Simulation summary

We ran HSE06 hybrid DFT on the C_{O}-C_{O} associate in HfO2 [Pca21, no. 29] (charge +1, spin 1/2, on the O site with 4 Hf at a mean 2.18 Å and the O site with 4 Hf at a mean 2.18 Å, about C1 symmetry, nucleus: Hf with 6 O at 1.97 to 2.48 Å and 2 C at 2.27 to 2.29 Å, 2.27 Å from the atom with the most spin) (remark: hardly checked against measurements for such a metal; the electron may be partly the host's own; the orbital term is left out, and may be large; the isotropic part lacks core polarization) and found that its Hf-177 isotropic HFCC is -21.4 MHz and its dipolar ¹⁷⁷Hf hyperfine coupling constant T (A∥ = a_iso + 2T) is 6.02 MHz.